Compound	Space group	System	Method	Remark	Net moment [μB per atom]	measured
TaV2C3	P-6m2, #187	-	AM05	-	0.17	-
FeTaO4	I-4m2, #119	(001) in-plane biaxial strain of -2.4%	PBEsol	-	0.00	-
Cd3Pt6CoNi2	C2/m, #12	-	HSE06	-	0.45	-
Pt7Ni2	P-31m, #162	biaxially strained by +2.4% in the (11-20) plane, cell otherwise fixed	r2SCAN	-	0.46	-
Au2MnZrSe4	Fmm2, #42	-	HSE06	-	0.00	-
Ta2AlCo5	C222	+2.4% uniaxial strain along [100]	r2SCAN	-	0.49	-
KMnTe2	I-4m2, #119	-	HSE06	-	1.00	-
Ti3Co2PtGe3	R32, #155	-	r2SCAN	-	0.27	-
ZrWCoSi2	I-4m2, #119	(110) in-plane biaxial strain of +1.5%	HSE06	-	0.57	-
Pd7Ni	Fm-3m, #225	-	HISS	-	0.48	-
TiCl3	R-3	at 3 GPa	rVV10	-	0.25	-
rutile VO2	P42/mnm	-	LDA	-	0.32	-
L12 MnPt3	Pm-3m	-	AM05+SOC	-	1.04	saturation moment per atom 1.01 μB (Cu3Au type, 0 K, ordered state)
FeAuF6	R-3, #148	-	N12-SX	-	0.38	-
Co3Pt	Pm-3m, #221	-	r²SCAN+SOC	-	1.57	-
La2Co4Bi3As	Amm2, #38	-	HSE06	doubtful: the cell isn't fully relaxed	0.69	-
CaFe2Al3	P4/mmm, #123	[110], [001] shear strain component = +1.12%	r²SCAN+SOC	-	0.76	-
Hf2ZrTa3Mn6	Cmmm, #65	-	PBEsol+SOC	-	0.11	-
CmNi2	Fd-3m	-	LDA	not the ground state	2.31	-
Ca2MnNi2	C2/m, #12	-	r2SCAN	-	0.00	-
TaVIr2O8	Immm, #71	-	r2SCAN	-	0.05	-
NiCu	Pm-3m, #221	at the lattice parameters of PdCu	PBEsol+SOC	-	0.14	-
Cr2Pt3	I4/mmm, #139	at the lattice parameters of V2Pt3	r2SCAN	doubtful	1.17	-
FePt2In	P4/mmm, #123	-	PBEsol	not the ground state	0.83	-